First-principles data

Compound & Space group & expt. & Method & Remark & Enthalpy of formation [eV atom⁻¹] \\
\hline
hexagonal Au$_{3}$Cu$_{2}$Zn$_{3}$ & P$\bar{6}$2m & - & LDA & doubtful: it includes the strain energy of another functional's geometry & -0.08 \\
CaPb2Te3 & P-3m1 & - & LDA & doubtful: it includes the strain energy of another functional's geometry & -0.78 \\
tetragonal FeRh$_{4}$ZnSnPb & I$\bar{4}$m2 & - & vdW-DF-cx & doubtful: it includes the strain energy of another functional's geometry & -0.17 \\
Sr2Zn2In5Ga & Amm2 & - & LDA & doubtful: it includes the strain energy of another functional's geometry & -0.37 \\
tetragonal CsRbH$_{2}$Br$_{4}$ & I422 & - & SCAN+rVV10 & - & -1.30 \\
triclinic In$_{4}$Se$_{3}$S & P1 & - & r2SCAN+D4 & doubtful: it includes the strain energy of another functional's geometry & -0.67 \\
monoclinic Pt$_{3}$TeS$_{5}$ & Cm & - & HSE06+D3(BJ) & doubtful: it includes the strain energy of another functional's geometry & -0.48 \\
orthorhombic In$_{2}$AlN$_{2}$As & Imm2 & - & LDA & doubtful: it includes the strain energy of another functional's geometry & -0.38 \\
tetragonal HfTi$_{3}$Mn$_{2}$ & P4/mmm & - & rMS-RPBEl & doubtful: it includes the strain energy of another functional's geometry & -0.13 \\
hexagonal Ca$_{3}$RhGa$_{3}$Ge$_{2}$ & P$\bar{6}$2m & - & optB88-vdW & doubtful: it includes the strain energy of another functional's geometry & -0.68 \\
AlB2-type zirconium boride & - & formation enthalpy -78 kcal/mol (hexagonal) & optB88-vdW & doubtful: it includes the strain energy of another functional's geometry & -1.01 \\
monoclinic Si$_{2}$S$_{3}$Se & Cm & - & PET-OMat-S+D3(BJ) (machine-learned potential) & - & -0.66 \\
ZrHf2Se3S3 & Cm & - & rMS-RPBEl & doubtful: it includes the strain energy of another functional's geometry & -1.40 \\
tetragonal Pd$_{4}$AuCu & P4/mmm & - & PET-OMat-S (machine-learned potential) & - & -0.07 \\
cubic MgYPdAg & F$\bar{4}$3m & - & rVV10 & doubtful: it includes the strain energy of another functional's geometry & -0.55 \\
tetragonal YCoAl$_{5}$ & P4/mmm & - & PET-OMat-S (machine-learned potential) & - & -0.47 \\
tetragonal MoIr$_{3}$Al$_{2}$ & P4/mmm & - & r2SCAN+SOC & - & -0.76 \\
YCuAl & P-62m & - & AM05 & doubtful: it includes the strain energy of another functional's geometry & -0.44 \\
monoclinic Hf$_{2}$Ti$_{3}$Si$_{4}$ & P2$_{1}$/c & - & PET-OMat-S (machine-learned potential) & - & -0.87 \\
monoclinic MgLi$_{2}$SiSTe$_{3}$ & Cm & - & PET-OMAD-S+D3(BJ) (machine-learned potential) & - & -0.72 \\
orthorhombic Rh$_{3}$NiPt$_{3}$ & Cmcm & - & r²SCAN & doubtful & -0.04 \\
cubic MgYCu$_{4}$ & F$\bar{4}$3m & - & LDA & doubtful: it includes the strain energy of another functional's geometry & -0.23 \\
monoclinic Ni$_{3}$Cu$_{7}$ & C2/m & - & r²SCAN & - & 0.04 \\
orthorhombic Sc$_{8}$In$_{2}$AlGa & Imm2 & - & r²SCAN & - & -0.47 \\